DFT results

Within LAK + Landauer transport, an O guest atom in an interstitial hole of the asymmetric 70° (10 -6 -4 1)/(8 -6 -2 -9) grain boundary of A3 (hcp) Ru (stability rank 11 (of 137 sites, from the most stable down) by ML interatomic potential, 0.99 solute atoms per nm² of area) (remark: the same calculation in r2SCAN missed its lab check on pure metals' clean boundaries) is found to have a ΔγGB (specific resistance change from the clean GB) of 0.072 fΩ m², a RA of 0.837 fΩ m², a 1 − T̄ for electrons incident from the (10 -6 -4 1) grain (T̄ = mean transmission probability) of 54.2 %, a 1 − T̄ for electrons incident from the (8 -6 -2 -9) grain (T̄ = mean transmission probability) of 59.7 % and a G/A (Landauer) of 0.6801 ×10¹⁵ S/m². Within PBEsol + Landauer transport, C impurity at the bcc Mo Σ9 (114)[1-10] symmetric tilt GB (interstitial dopant, areal concentration 4.75×10¹⁸ m⁻²) (remark: the same calculation in r2SCAN missed its lab check on pure metals' clean boundaries) is found to have a ΔγGB (specific resistance change from the clean GB) of 0.24 fΩ m², a RA of 1.08 fΩ m², an average probability of electron reflection of 57.8 % and a G/A (Landauer) of 0.5346 ×10¹⁵ S/m². Within PBEsol + Landauer transport, magnesium on the Al sublattice at the Σ3 (112)[1-10] symmetric tilt grain boundary in NiAl with the CsCl structure (2.49 at/nm² of solute) (remark: the same calculation in r2SCAN missed its lab check on pure metals' clean boundaries; may not be converged) is found to have a ΔγGB (specific resistance change from the clean GB) of 0.026 fΩ m², a RA of 0.306 fΩ m², an average probability of electron reflection of 24.3 % and a G/A (Landauer) of 0.7945 ×10¹⁵ S/m². Within PBEsol + Landauer transport, C at the asymmetric 35.4° grain boundary (1 -4 1)/(-11 -4 5) (Σ27) in fcc Cu (lowest-energy configuration found, 2.46 solute atoms/nm²) (remark: the same calculation in r2SCAN missed its lab check on pure metals' clean boundaries; the solute changed the boundary's structure) is found to have a ΔγGB (specific resistance change from the clean GB) of 0.18 fΩ m², a RA of 0.347 fΩ m², an average probability of electron reflection of 28.2 % and a G/A (Landauer) of 0.8134 ×10¹⁵ S/m². Cu at the Σ5 (210)[001] symmetric tilt grain boundary in fcc Rh (substituting for Rh, 1.24 solute atoms per nm²) was studied in r2SCAN + Landauer transport (remark: this method missed its lab check on pure metals' clean boundaries; may not be converged), where its ΔγGB (specific resistance change from the clean GB) equals 0.045 fΩ m², its RA equals 0.354 fΩ m², its average probability of electron reflection equals 45.5 % and its G/A (Landauer) equals 1.284 ×10¹⁵ S/m². Within r2SCAN + Landauer transport, sulfur at the symmetric [1-10] tilt boundary Σ3 (112) of fcc iridium (substitutional at Ir site, 1.38 solute atoms/nm²) (remark: this method missed its lab check on pure metals' clean boundaries; may not be converged) is found to have a ΔγGB (specific resistance change from the clean GB) of 0.042 fΩ m², a RA of 0.617 fΩ m², an average probability of electron reflection of 55.1 % and a G/A (Landauer) of 0.8941 ×10¹⁵ S/m².